According to PBEsol ΔSCF on HSE06 geometries, an As atom (bonded to 1 O at 2.00 Å, 1 Ga at 2.51 Å and 1 In at 2.70 Å; bonded to the added O; 1.1 Å into the In0.5Ga0.5As from the interface) at an As dangling bond (backed by one Al, one Ga and one In) with added OH (charge 0; 0.6 Å into the In0.5Ga0.5As from the interface) in a stack of Al₂O₃ on In₀.₅Ga₀.₅As(001) with As termination (remark: atoms' shifts narrowly missed their lab check; one small model of the interface; the alloy is an ordered stand-in) has an As 3d core-level shift relative to the same atom in the defect-free structure of 0.22 eV, a ΔE_B^initial(As 3d) vs. the same atom without the defect of 0.56 eV and a ΔE_B^final(As 3d), screening term only, vs. the same atom without the defect of -0.34 eV.
At the HSE06 ΔSCF on r2SCAN geometries level, As on Ge's site next to S on Ge's site in diamond-cubic Ge (space group Fd-3m) (at the measured lattice, charge +1, atom: As with 3 Ge at 2.45 Å, part of the defect) (remark: such values missed their lab check; one k-point can split like atoms by about 0.3 eV) shows an As 3d core-level shift with respect to As_Ge in the +1 charge state of -0.94 eV.
According to HSE06 ΔSCF on r2SCAN geometries, a Mg–As defect pair (Mg(Ga)–As(Ga)) in GaAs (gallium arsenide) (charge -1, atom: As with 4 As at 2.50 to 2.62 Å, part of the defect) (remark: such values missed their lab check; one k-point can split like atoms by about 0.3 eV) has an As 3d core-level binding energy shift from the defect-free crystal of 0.59 eV.